- interstitial Au in organosilicate glass (SiCOH) with CH2 making up a quarter of the inter-silicon bridges, ground-state site in each structural model, averaged over models: r2SCAN+rVV10 on r2SCAN geometries (remark: not checked against measurements; the glass is a bond-switching model) trap level E_t − E_v (1+/1-) 2.31 eV
- InGaZnO4 (space group P2/m, no. 10), hafnium dopant on an indium site neighboring a gallium vacancy, ordered-cation cell, In site, coordination number 6 (O), d_avg = 2.19 Å, M = 3 μB (q = +3), M = 2 μB (q = +2): hybrid DFT (HSE06) (remark: the same atoms are lower as another defect; the spin is unsure) trap level E_t − E_v (3+/2+) 0.48 eV, trap depth E_c − E_t (3+/2+) 2.54 eV
- MgO (space group Fm-3m, no. 225), boron dopant on a magnesium site, spin-polarized, total moment 1 μB at charge state 0 and 0 μB at charge state -1: DFT (r2SCAN) (remark: this method missed its lab check) trap level E_t − E_v (0/1-) 5.43 eV, trap depth E_c − E_t (0/1-) 0.26 eV
- two adjacent substitutional O atoms on Te sites within the same Te layer of suspended single-layer 2H-MoTe2: r2SCAN+rVV10 (remark: such values missed their lab check) trap level E_t − E_v (1-/2-) 1.80 eV, trap depth E_c − E_t (1-/2-) -0.63 eV, charge-state transition energy E(-1/-2) on the absolute vacuum scale -3.28 eV
- alpha-quartz GeO2 (space group P3121, no. 152), phosphorus dopant on a germanium site, spin-polarized, total moment 1 μB at charge state 0 and 0 μB at charge state -1: DD-r2SCAN (remark: one charge is never the lowest (negative U)) trap level E_t − E_v (0/1-) 5.65 eV, trap depth E_c − E_t (0/1-) 2.18 eV
- ordered Hf0.5Zr0.5O2 (space group P21, no. 4), manganese dopant on a zirconium site, ordered alloy: DD-RSH-CAM (remark: less sure for a partly filled d or f shell; a charge may not be stable; this method missed its lab check) trap level E_t − E_v (1+/0) 1.75 eV, trap depth E_c − E_t (1+/0) 4.97 eV, trap level E_t − E_v (0/1-) 1.75 eV, trap depth E_c − E_t (0/1-) 4.97 eV
- ordered Ga0.75Al0.25P (space group P-43m, no. 215), bromine dopant on a phosphorus site, ordered alloy: r2SCAN with HSE06 band edges (remark: a charge may not be stable) trap level E_t − E_v (2+/1+) 1.78 eV, trap depth E_c − E_t (2+/1+) 0.50 eV, trap level E_t − E_v (1+/0) 2.01 eV, trap depth E_c − E_t (1+/0) 0.28 eV
- ordered Ga0.25Al0.75P (space group P-43m, no. 215), nitrogen at an interstitial site, ordered alloy: hybrid DFT (HSE06) (remark: a lower state may be missing; this method missed its lab check) trap level E_t − E_v (1+/0) 0.37 eV, trap depth E_c − E_t (1+/0) 1.93 eV, trap level E_t − E_v (0/1-) 1.49 eV, trap depth E_c − E_t (0/1-) 0.82 eV
- ordered Mg0.75Cd0.25Te (space group P-43m, no. 215), hafnium dopant on a cadmium site, ordered alloy: G0W0 from r2SCAN + r2SCAN+rVV10 relaxation energies (remark: spin-orbit coupling matters here, and is left out; less sure for a partly filled d or f shell; the host's gap may be too narrow; not converged with the cell's size; not checked against measurements) trap level E_t − E_v (2+/1+) 1.88 eV
- β-Si3N4, aluminum dopant on a silicon site neighboring an oxygen dopant on a nitrogen site, at the N site with 3 Si neighbors (average distance 1.73 Å), spin moment 1 μB in the -1 charge state and 0 μB in the -2 charge state: DD-r2SCAN (remark: one charge is never the lowest (negative U); the pair isn't bound at some charges) trap level E_t − E_v (1-/2-) 4.89 eV, trap depth E_c − E_t (1-/2-) 2.06 eV
- substitutional Sb on the S site in freestanding 1T-ZrS2 monolayer: r2SCAN+rVV10 (remark: such values missed their lab check) trap level E_t − E_v (2+/1+) 0.60 eV, trap depth E_c − E_t (2+/1+) 0.93 eV, charge-state transition energy E(+2/+1) on the absolute vacuum scale -6.20 eV, trap level E_t − E_v (1+/0) 0.89 eV, trap depth E_c − E_t (1+/0) 0.64 eV, charge-state transition energy E(+1/0) on the absolute vacuum scale -5.91 eV
- α-quartz SiO2, magnesium dopant on a silicon site neighboring lithium at an interstitial site, lowest-energy configuration for each charge state: DD-r2SCAN (remark: the spin is unsure; not checked against measurements) trap level E_t − E_v (1+/0) 2.93 eV, pressure coefficient of ε(+1/0) − E_V 26 meV/GPa, pressure coefficient of E_C − ε(+1/0) 103 meV/GPa
- amorphous WO3 with one added Ru atom, ground-state site in each structural model, averaged over models: PBEsol on r2SCAN geometries (remark: not checked against measurements; a learned potential made the glass) trap level E_t − E_v (4+/3+) 1.37 eV
- wurtzite AlN, zinc dopant on an aluminum site neighboring an aluminum vacancy, spin-polarized, total moment 2 μB at charge state 0 and 3 μB at charge state -1: HISS (remark: the spin is unsure; may be a broken-symmetry spin state; this method missed its lab check) trap level E_t − E_v (0/1-) 2.17 eV, trap depth E_c − E_t (0/1-) 4.45 eV
- amorphous LaAlO3 with one added Co atom, ground-state site in each structural model, averaged over models: r2SCAN+rVV10 on r2SCAN geometries (remark: not checked against measurements; a learned potential made the glass) trap level E_t − E_v (3+/2+) 1.06 eV, trap level E_t − E_v (2+/1+) 2.44 eV, trap level E_t − E_v (1+/0) 3.11 eV, trap level E_t − E_v (0/1-) 3.74 eV
- zinc-blende SiGe (space group F-43m), Sb on Si's site next to a vacancy of Si, an ordered alloy, net spin 1 μB at charge 0 and 2 μB at charge -1: HISS (remark: the same atoms are lower as another defect; the spin is unsure; this method missed its lab check) trap level E_t − E_v (0/1-) 0.65 eV, trap depth E_c − E_t (0/1-) 0.70 eV
- B1 PbSe, silver dopant on a lead site: DD-RSH-CAM + a hydrogenic model with r2SCAN's band mass (remark: spin-orbit coupling matters here, and is left out; less sure for a partly filled d or f shell; this method missed its lab check) trap level E_t − E_v (0/1-) 0.00 eV, trap depth E_c − E_t (0/1-) 0.54 eV
- interstitial O in amorphous In-Ga-O with an In/Ga atomic ratio of 1/5, site whose q = 0 relaxed structure is a peroxide, cation distances 2.00 Å (Ga) and 2.02 Å (Ga) for one O, 1.86 Å (Ga) and 2.52 Å (In) for the other: HISS (remark: a learned potential made the glass; not checked against measurements, and a related check on crystals missed; a single hole may be bound too weakly; one site in one model; includes a lasting rearrangement of the glass) trap level E_t − E_v (1-/2-) 1.78 eV
- wurtzite CdS, iodine dopant on a sulfur site: HSE06 + a hydrogenic model with r2SCAN's band mass (remark: this method missed its lab check) trap level E_t − E_v (1+/0) 2.20 eV, trap depth E_c − E_t (1+/0) 0.03 eV; vs experimental value: CdS (P63mc): defect level below the conduction band 32.1 meV, or 0.0321 eV (for I, donor, S site), defect level below the conduction band 0.03 eV (for I, donor, on S site)
- ordered In0.75Al0.25As (space group P-43m, no. 215), gold dopant on an indium site, ordered alloy: DD-RSH-CAM (remark: spin-orbit coupling matters here, and is left out; less sure for a partly filled d or f shell) trap level E_t − E_v (0/1-) 0.58 eV, trap depth E_c − E_t (0/1-) 0.57 eV
- cubic Y2O3 (space group Ia-3), Ni on Y's site, on the Y site with 6 O neighbours at a mean 2.28 Å, net spin 1 μB at charge 0 and 2 μB at charge -1: DD-r2SCAN trap level E_t − E_v (0/1-) 1.68 eV, trap depth E_c − E_t (0/1-) 5.14 eV
- vacancy of Sn beside an adatom of H in free-standing monolayer 1T-SnS2: r2SCAN+rVV10 (remark: the same atoms are lower as another defect; such values missed their lab check) trap level E_t − E_v (2+/1+) -0.69 eV, trap depth E_c − E_t (2+/1+) 2.64 eV, charge-state transition energy E(+2/+1) on the absolute vacuum scale -7.80 eV
- B-Nb2O5, boron dopant on an oxygen site, 8f position, CN = 2 (Nb), average neighbour distance 1.94 Å: DD-RSH-CAM (remark: a lower state may be missing; an unsure finite-size correction) trap level E_t − E_v (5+/4+) 3.71 eV, trap depth E_c − E_t (5+/4+) 1.11 eV
- YAG (Y3Al5O12) (space group Ia-3d), P on Y's site: r2SCAN with HSE06 band edges (remark: the host's gap may be too narrow) trap level E_t − E_v (0/2-) 5.00 eV, trap depth E_c − E_t (0/2-) 1.25 eV
- 4H-SiC, aluminum dopant on a carbon site, at the h site of C, total magnetic moment 1 μ_B for q = 0 and 0 μ_B for q = -1, metastable configuration for q = -1: DD-r2SCAN (remark: the same atoms are lower as another defect) trap level E_t − E_v (0/1-) 2.01 eV, trap depth E_c − E_t (0/1-) 1.49 eV; vs experimental value: SiC (4H, P63mc): defect level above the valence band 180 meV, or 0.18 eV (for Al, acceptor, Hall effect), defect level above the valence band 190 meV (for Al, acceptor, shallower of two levels, thermal admittance spectroscopy)
- luzonite-type Ga0.75Al0.25As, zinc at an interstitial site, ordered alloy: DD-RSH-CAM (remark: a lower state may be missing; the guest may have taken a host atom's site; this method missed its lab check) trap level E_t − E_v (2+/0) 0.94 eV, trap depth E_c − E_t (2+/0) 0.95 eV
- As2Se3 (space group C2/m), I on Se's site, on the 4i site with 3 As neighbours at a mean 2.58 Å: DD-RSH-CAM (remark: this method missed its lab check) trap level E_t − E_v (1+/1-) 0.73 eV, trap depth E_c − E_t (1+/1-) 0.21 eV
- alpha-As2Te3 (space group C2/m, no. 12), vanadium dopant on an arsenic site, at the 4i position with 6 Te nearest neighbours at 2.87 Å on average: hybrid DFT (HSE06) (remark: spin-orbit coupling matters here, and is left out; less sure for a partly filled d or f shell; this method missed its lab check) trap level E_t − E_v (0/1-) 0.37 eV, trap depth E_c − E_t (0/1-) 0.37 eV
- an extra Pb atom in organosilicate glass (SiCOH) with CH2 as a quarter of its bridges, mean over cells' lowest sites: HSE06 on r2SCAN geometries (remark: not checked against measurements; the glass is a bond-switching model) trap level E_t − E_v (2+/1+) 2.09 eV, trap level E_t − E_v (1+/0) 3.15 eV
- amorphous TiSi2O6 with one added Ni atom, ground-state site in each structural model, averaged over models: r2SCAN+rVV10 on r2SCAN geometries (remark: not checked against measurements; a learned potential made the glass; an electronic state is unsure) trap level E_t − E_v (1+/0) 2.83 eV
- zinc-blende ZnS (space group F-43m), interstitial C: r2SCAN with HSE06 band edges (remark: a lower state may be missing; an unsure finite-size correction; a charge may not be stable; the host's gap may be too narrow) trap level E_t − E_v (3+/2+) 0.35 eV, trap depth E_c − E_t (3+/2+) 3.03 eV
- ordered In0.5Al0.5P (space group P-4m2, no. 115), niobium dopant on an indium site: r2SCAN with HSE06 band edges (remark: less sure for a partly filled d or f shell; a charge may not be stable) trap level E_t − E_v (2+/1+) 0.26 eV, trap depth E_c − E_t (2+/1+) 2.00 eV, trap level E_t − E_v (0/1-) 2.20 eV, trap depth E_c − E_t (0/1-) 0.06 eV